Simulation summary

Compound  System  Method  Remark  Core-level Ge 3d5/2 binding energy (from the vacuum level of the adsorbate-free surface, calibrated to one measured line) [eV]  Core-level Ge 3d5/2 binding-energy shift (relative to the substrate's own line) [eV]
p(2×2) asymmetric-dimer reconstruction of clean Ge(100)  surface Ge atom (bonded to 3 Ge, and to C of the adsorbate; 0.5 Å below the adsorbate-free surface's top heavy atom; one of 2 alike) beside intact adsorbed C2H4, θ = 0.78 nm⁻²  PBEsol ΔSCF on r2SCAN+rVV10 geometries  a 3p hole stands in for the 3d one  33.53  -0.29
Si0.5Ge0.5(100)(2×1) surface with one hydrogen atom bonded to each end of every dimer  surface Ge atom (bonded to H and 2 Ge, and to Ga of the adsorbate; 0.1 Å above the adsorbate-free surface's top heavy atom) beside reacted GaCl3 (inserted into a surface Ge-Si bond), θ = 0.82 nm⁻²  HSE06 ΔSCF on r2SCAN+rVV10 geometries  its lab check passed, but had no case like this; one random arrangement of the alloy; a 3p hole stands in for the 3d one; other products may be lower  33.84  0.15